formula	symmetry	theory	remark	energy of mixing from HfZr2Ga2 and TiZr2Ga2 in the P4/mbm structure [meV/atom]
HfTiZr4Ga4	P4/m	DFT-LDA	doubtful: it includes the strain energy of another functional's geometry	4.570